First-principles data

BLYP predicts that the neutral point defect Ge_Ga in LaZn₂GaGe in P4/nmm (relative to the pure elements, supercell of 40 atoms) (remark: doubtful: it includes the strain energy of another functional's geometry) has a defect formation energy of 0.5 eV.